HSE06 run on Ag2CuAsSe4 in I-4 finished: computed minimum direct band gap = 0.41 eV
r2SCAN run on La3Al5O12 garnet finished: lattice thermal conductivity along the a axis at 300 K from the Boltzmann transport equation with r2SCAN = 7.77 W/(m K), κL along b at 300 K (r2SCAN, phonon BTE) = 7.77 W/(m K), κph ∥ c (300 K, BTE, r2SCAN) = 7.77 W/(m K), phonon MFP at 50% of cumulative κL at 300 K from the Boltzmann transport equation with r2SCAN = 183.0 nm, κL (avg., isotopically pure, 300 K, r2SCAN-BTE) = 8.05 W/(m K), 4-phonon to total scattering rate ratio for heat-carrying modes (phonon BTE, r2SCAN, 300 K) = 2.5 %
HSE06 run on BaBi2O6 in #162 finished: lattice contribution to the a-axis thermal conductivity at 300 K (HSE06 + BTE) = 5.56 W/(m K), b-axis lattice thermal conductivity at 300 K (HSE06, phonon BTE) = 5.56 W/(m K), phonon thermal conductivity along c at 300 K from Boltzmann transport calculations with the HSE06 hybrid functional = 2.61 W/(m K), phonon mean-free-path at a normalised accumulated thermal conductivity of 0.5 at 300 K (Peierls–Boltzmann equation, HSE06) = 25.3 nm, average isotopically pure lattice thermal conductivity at 300 K (BTE, HSE06) = 4.59 W/(m K), 4ph share of the total scattering rate of heat-carrying phonons at 300 K (HSE06 phonon BTE) = 8.0 %
HSE06 with spin-orbit coupling where it matters, over all directions run on tetragonal double perovskite Ba2HoTaO6 (remark: without spin-orbit coupling) finished: average electron effective mass = 0.64 mₑ
r2SCAN run on Hf4CN in #74 finished: cell volume per atom = 15.9 Å^3/atom
r2SCAN run on Ba5O(AsO4)3 in P63/m finished: density = 4.94 g/cm3, signed distance to the hull of all other phases (positive above) = 47 meV per atom, cohesive energy per atom = 5.10 eV/atom
phonons alone in r²SCAN, at 300 K run on Ca2Au7Al3 in P2/m finished: r2SCAN electron mean free path at 300 K = 4.8 nm
r2SCAN run on YMoN3 in #15 finished: lattice thermal conductivity along the a axis at 300 K from the Boltzmann transport equation with r2SCAN = 5.25 W/(m K), κL along b at 300 K (r2SCAN, phonon BTE) = 4.23 W/(m K), κph ∥ c (300 K, BTE, r2SCAN) = 8.34 W/(m K), phonon MFP at 50% of cumulative κL at 300 K from the Boltzmann transport equation with r2SCAN = 29.4 nm, κL (avg., isotopically pure, 300 K, r2SCAN-BTE) = 6.06 W/(m K), 4-phonon to total scattering rate ratio for heat-carrying modes (phonon BTE, r2SCAN, 300 K) = 5.0 %